## Al1 B2 N3 [Amm2], external pressure of 1 GPa
PBE+D3 results
computed E$_{g}$^dir: 2.496 eV

## Ge1 O8 Sn3 [C2/m], -4.5% axial strain along [100] at fixed cross-section
PBE results
m$_{h}$* (harmonic average over directions): 2.686 m_0
uniaxial stress (+ tensile, − compressive): -10.37 GPa

## Ga1 Sb1 Se1 Te2 [R3m]
LDA results
mean density of states in a window of roughly ±0.2 eV centred on E$_{F}$: 0.180 states/eV per atom

## Al1 As2 Fe1 O6 [R3m]
PBEsol results
effective mass of electrons: 2.91 m_0